DFT results

At the HSE06 level, a Si vacancy near the interface of SiO2 on Si(001) (model 3) (4.9 Å into the Si from interface 1, at a site bonded to 4 Si) (remark: one site in one model; a metastable level; a nearby site is lower; a lower state of another sort isn't counted; a broken-symmetry spin state; this method missed its lab check) shows a transition level above valence band of Si (0/-2) of 0.74 eV.
At the TASK level, interstitial Si near the interface of HfO2/SiO2 on Si(001) (2.5 Å into the amorphous HfO2 from interface 2, the first interface of SiO2 with HfO2, bonded to 1 Hf + 3 O at charge +2, bonded to 1 Hf + 3 O at charge 0) (remark: one site in one model; one charge is only metastable; includes a wider rearrangement of the stack; not converged with the cell's size; the same calculation in HSE06 missed its lab check) shows a transition level above valence band of Si (+2/+1) of 1.20 eV.
At the HSE06 level, an N vacancy with added F near the interface of Si3N4 on Si(001) (3.7 Å into the amorphous Si3N4 from interface 1) (remark: one site in one model; this method missed its lab check) shows a transition level above valence band of Si (+2/0) of 0.20 eV.
According to TASK, interstitial H near the interface of ZrO2/SiO2 on Si(001) (2.7 Å into the a-SiO2 layer from interface 3, its second interface with ZrO2, bonds to 1 O when charged +1, to 1 Si when charged -1) (remark: one site in one model; the same calculation in HSE06 missed its lab check) has a transition level above valence band of Si (+1/-1) of 0.40 eV.